At the DFT-PBEsol level, trigonal PbSnSSe(11-20) surface in P3m1 (4.1 Å film) shows a calculated direct gap E<sub>g</sub>,dir of 1.632 eV.
According to vdW-DF2, monoclinic Ti<sub>2</sub>CN in C2/m has a density of states N(E) averaged over approximately E<sub>F</sub> ± 0.4 eV of 0.322 states/eV per atom.
At the TPSS level, a neutral vacant Co site (Va<sub>Co</sub>) (next to 6 Co, 1 Ge and 6 Si) in rhombohedral ordered CoGe<sub>0.25</sub>Si<sub>0.75</sub> in R3 (32-atom cell, from the pure elements) (remark: doubtful: it includes the strain energy of another functional's geometry) shows a ΔE<sub>f</sub> of 1.78 eV.
At the PW91 level, rhombohedral ordered Si<sub>0.5</sub>Ge<sub>0.5</sub> in R-3m shows a heat of formation of 0.03 eV/atom.
According to HSE03, S substituting for Se (site 1 of 2) in Cd3Se2Te in P3m1 (1 in 18) has a calculated max. energy gap near E<sub>F</sub> of 0.775 eV and a calculated HOMO-LUMO gap of 0.775 eV.
At the MACE-MPA-0 (machine-learned potential) level, a neutral vacant Cu site (Va<sub>Cu</sub>) in orthorhombic AuCuO in Cmme (24-atom cell, from the pure elements) (remark: doubtful: it relaxed to a cell whose proportions differ from the given one's by over 8%) shows a ΔE<sub>f</sub> of 0.20 eV.
At the DFT-PBEsol level, the (001) surface plane of sanmartinite (zinc tungstate) (7.4 Å film) shows a surface energy σ of 1.17 J/m2.
At the DFT-PBE level, Se substituting for Cl in rock-salt AgCl in Fm-3m (1 in 16) shows an a of 5.636 Å, an average distance from the dopant site to its 6 nearest neighbors of 2.649 Å and a change in average atomic volume of 1.633 %.
At the DFT-PBEsol level, the (101) surface of Hf2Ge in I4/mcm (6.2 Å film) shows a density of states N(E) averaged over approximately E<sub>F</sub> ± 0.2 eV of 0.939 states/eV per atom.
According to DFT-PBEsol, hexagonal ordered FeSe<sub>0.5</sub>Te<sub>0.5</sub> in P-6m2 has a magnetization M of 0.84 μ_B/atom.
According to DFT-PBEsol, Li replacing Mg (Li<sub>Mg</sub>) (13-fold site) in monoclinic MgAl in P2/m (16.7% Li) has an a of 5.142 Å, a unit-cell parameter b of 2.992 Å, a lattice parameter c of 7.464 Å, an average distance from the dopant site to its 13 nearest neighbors of 3.058 Å and a change in average atomic volume of -3.237 %.
According to DFT (LDA), a neutral Ga interstitial in GaAl3As4 in Amm2 (64-atom cell, from the pure elements) (remark: doubtful: it includes the strain energy of another functional's geometry) has a ΔE<sub>f</sub> of 2.22 eV.
According to DFT-PBEsol, orthorhombic Ge<sub>2</sub>SnSiO<sub>8</sub> in Pmmm has a conduction-band effective mass of 0.25 mₑ.
At the PET-OMat-S (machine-learned potential) level, tetragonal Li<sub>2</sub>HfVO<sub>4</sub> in P4/mmm shows a single-crystal elastic constant C44 of 90.81 GPa and a VRH Poisson's ratio of 0.254.
At the WC level, As replacing S (As<sub>S</sub>) (site 2 of 3) in trigonal ordered CdS<sub>0.75</sub>Te<sub>0.25</sub> in P3m1 (1 in 12) (remark: doubtful: it includes the strain energy of another functional's geometry) shows a ΔE<sub>sub</sub> of 1.79 eV.
At the HSE06@PBE level, a neutral vacant In site (Va<sub>In</sub>) in tetragonal InGa<sub>2</sub>N<sub>3</sub> in I-4m2 (30-atom cell) (remark: doubtful) shows a calculated max. energy gap near E<sub>F</sub> of 0.492 eV.
According to revPBE, a sheet of 1T-HfS2 in P-3m1 (1 layer) has an EA of 4.99 eV.
At the DFT (r2SCAN) level, monoclinic ordered RuGe<sub>0.5</sub>Si<sub>0.5</sub>(100) surface in P2<sub>1</sub> (9.6 Å film) shows a surface energy σ of 1.95 J/m2.
At the SevenNet-0 (machine-learned potential) level, cubic Cs<sub>4</sub>Sn<sub>3</sub>PbF<sub>12</sub> in Im-3m shows a θ<sub>D</sub>^el of 214.3 K.
At the MACE-MPA-0+D3(BJ) (machine-learned potential) level, rhombohedral InGaO<sub>3</sub>(0001) surface in R-3 (9.4 Å film) shows a surface energy σ of 1.51 J/m2.
At the MACE-MPA-0+D3(BJ) (machine-learned potential) level, a 2D sheet of monoclinic In<sub>8</sub>Te<sub>2</sub>Se<sub>5</sub>S in Pm (1 layer) shows a cleavage energy of 0.29 J/m2.
According to DFT-PBE, orthorhombic CsAuIBr<sub>2</sub> in Fmmm (remark: doubtful) has a mean nearest-neighbour distance of Br of 2.494 Å and a mean nearest-neighbour distance of I of 2.787 Å.
At the DFT (LDA) level, a 2D sheet of monoclinic HfSnS<sub>2</sub>Se<sub>2</sub> in Pm (2 layers) shows a cleavage energy of 0.19 J/m2.
At the DFT-PBEsol level, a 2D sheet of antimony selenide (Sb<sub>2</sub>Se<sub>3</sub>) shows an E<sub>vac</sub> − E<sub>VBM</sub> of 5.42 eV.